Simulation summary

At the r2SCAN level, Au4Zn2Ga (Cmcm) shows an absorption cross section per particle volume (C_abs/V) for a small sphere immersed in water, 400 to 700 nm of 13 μm²/μm³ and an absorption cross section per particle volume (C_abs/V) for a small sphere immersed in water, 700 to 1350 nm of 2.8 μm²/μm³.

At the r2SCAN level, Ni4 P16 W1 (C2/c) shows a volume of 14 A^3/atom.

According to r2SCAN, In1 Nb1 Ni2 (Fm-3m) has a nearest-neighbour Ni–In distance of 2.66 Å and a nearest-neighbour Ni–Nb distance of 2.66 Å.

At the r2SCAN level, La4Ge2N (Cmce) shows a formation enthalpy of -1.0 eV atom⁻¹.

According to r²SCAN+rVV10, Bi3 Ca7 N2 (I4/mmm) has a Vzz at the N nucleus of 0.80 ×10²¹ V/m², a (Vxx − Vyy)/Vzz at the N site of 0.00, an absolute value of eQV_zz/h at the nitrogen nucleus of 0.398 MHz and a N NQR frequency ν_NQR (highest line) of 0.298 MHz.

At the r²SCAN+rVV10 level, K2 Np1 Pd2 Se4 (C2/m) shows a g(EF) of 0.57 per eV per atom.

According to r2SCAN, CaPdZn2Si (Imm2) has a reflectance at 450 nm of 54 %, a reflectance at 550 nm of 60 %, a reflectance at 633 nm of 65 % and a reflectance at 650 nm of 65 %.

According to r2SCAN, Cl1 F4 Fr1 (Immm) has an effective mass of electrons along the crystallographic a axis of 6.8 m_e and an electron m* (∥ c) of 23 m_e.

According to r²SCAN+U, Ba1 Co1 O5 Sm2 (Immm) has a shear modulus μ of 63.5 GPa, a modulus of elasticity in tension of 165 GPa, a transverse contraction ratio of 0.30, a ρ of 7.33 g/cc, a hydrostatic bulk modulus of 136 GPa and a universal elastic anisotropy (AU) of 0.80.

At the r2SCAN level, Co1 Ir1 Ta1 (P63/mmc) shows a formation enthalpy of -0.4 eV atom⁻¹.

At the r2SCAN level, Al1 Au3 (Immm) (remark: metallic, and in good metals electrons carry most of the heat) shows a ratio of bulk to shear moduli (K/G) of 4.84, a compressional wave velocity of 3.36 km/s, a shear sound velocity of 1.35 km/s, a vm of 1.53 km/s, a Debye temperature TD of 178 K and a theoretical minimum κL of 0.51 W/(m·K).

According to r2SCAN, GaAsO3 (R3m) has a nearest-neighbour As–O distance of 1.81 Å and a nearest-neighbour Ga–O distance of 1.89 Å.

At the r2SCAN level, Sn3 Th5 (P63/mcm) shows a shear modulus μ of 38.1 GPa, a modulus of elasticity in tension of 97.9 GPa, a transverse contraction ratio of 0.29, a ρ of 10.1 g/cc, a hydrostatic bulk modulus of 75.7 GPa and a universal elastic anisotropy (AU) of 0.23.

According to r²SCAN+rVV10, Al1 C1 Cl4 Cu1 O1 (P-1) has an absolute value of eQV_zz/h at the oxygen nucleus of 2.67 MHz and an O NQR frequency ν_NQR (highest line) of 0.801 MHz.

According to r2SCAN, Bi1 Cd2 O6 Rb3 (C2/m) has a n(Cd 4d) per atom summed over filled states of 10, an occupied Cd 4d band center relative to the valence band maximum of -6.27 eV, a n(O 2p) per atom summed over filled states of 5.2 and an occupied O 2p band center relative to the valence band maximum of -1.57 eV.

At the r²SCAN+rVV10 shifted to the HSE06 gap level, C16H14NPS2 (Pc) shows an optical absorption edge at 1 μm⁻¹ (direct transitions only) of 3.80 eV, a calculated blueshift of the absorption onset from the bandgap of 0.04 eV, an optical absorption edge at 10 μm⁻¹ (direct transitions only) of 3.80 eV, a coefficient of direct absorption for 589 nm light of 0.00 per μm and a limiting efficiency of a 0.5-micrometre-thick solar cell based on the direct absorption spectrum of 0.3 %.